Simulation summary

According to GGA-PBEsol, a V$_\text{Mo}^{×}$ center in a sheet of MoSe$_{2}$ (36-atom cell) has an out-of-plane distance between the outermost atoms of 3.334 angstrom, an avg. 1NN radial relaxation around the defect (+ outward, − inward) of -0.064 angstrom and a largest displacement of a host atom of 0.065 angstrom.